Task: estimate the r2SCAN+U result for TlCr$_{2}$SnO$_{8}$ (C2/m).
Answer: field gradient Vzz (Tl) -11.3 ×10²¹ V/m², field gradient's asymmetry (Tl) 0.18, field gradient Vzz (Cr) 4.85 ×10²¹ V/m², field gradient's asymmetry (Cr) 0.28, quadrupole coupling size (Cr) 17.6 MHz and highest NQR line (Cr) 8.91 MHz

Q: What does r2SCAN shifted to the HSE06 gap give for type-VIII clathrate silicon?
A: The direct absorption at 589 nm is 1.1 per μm and the efficiency of an ideal solar cell 0.5 μm thick by direct absorption is 18.3 %.

Q: What does r2SCAN+rVV10 give for TaSeS (R3m)?
A: The mean Bader basin volume (Ta) is 13.2 Å³, the mean Bader basin volume (Se) is 25.9 Å³ and the mean Bader basin volume (S) is 23.9 Å³.

Task: estimate the r2SCAN+rVV10 result for CsBr$_{4}$Cl (I4$_{1}$/amd).
Answer: hole mass (in the ab plane) 0.26 m_e and hole mass (along c) 26 m_e

Q: What does r2SCAN+U give for Sr3CoRuO6 (C2/c)?
A: The elastic constant (C11) is 200 GPa, the elastic constant (C12) is 81.3 GPa, the elastic constant (C13) is 75.0 GPa, the elastic constant (C22) is 201 GPa, the elastic constant (C23) is 76.5 GPa and the elastic constant (C33) is 161 GPa.

Q: What does r²SCAN give for Mn6ZnP4 (P-6m2)?
A: The largest spin moment within a sphere is 3.18 μB.

Q: What does r2SCAN+rVV10 give for Cu$_{2}$HfTe$_{3}$ (P2$_{1}$/m)?
A: The formation energy is -0.5 eV per atom.

Q: What does r2SCAN shifted to the HSE06 gap give for In$_{2}$O$_{3}$ (indium(III) oxide) (P6$_{3}$/mmc)?
A: The refractive index at 589 nm (across c) is 2.11 and the refractive index at 589 nm (along c) is 2.10.
Experiment gives In2O3 (Ia-3) a refractive index of 1.95 (at 1250 nm). Experiment gives In2O3 (cubic, Tl2O3 type, Ia-3) a refractive index of 2.08 (at 589.3 nm).